When Se replacing O in sapphire (Al2O3) (charge +1, spin 1/2, about C2 symmetry, nucleus: Al with 5 O at 1.75 to 2.11 Å and 1 Se at 2.18 Å, 2.18 Å from the atom with the most spin, mean of 2 alike) is calculated with hybrid DFT (HSE06) (remark: this charge is never the stable one; the isotropic part lacks core polarization), the isotropic ²⁷Al HFCC is -16.2 MHz and the b(²⁷Al) = (A_∥ − A_iso)/2 is 0.16 MHz.
We ran r2SCAN on HSE06 geometries on Si on Al's site next to a vacancy of Al in wurtzite AlN (space group P63mc) (charge 0, spin 1, about C1 symmetry, nucleus: Al with 4 N at 1.86 to 1.92 Å, 5.03 Å from the atom with the most spin) (remark: the isotropic part lacks core polarization) and found that its isotropic ²⁷Al HFCC is -14.8 MHz and its b(²⁷Al) = (A_∥ − A_iso)/2 is 0.51 MHz.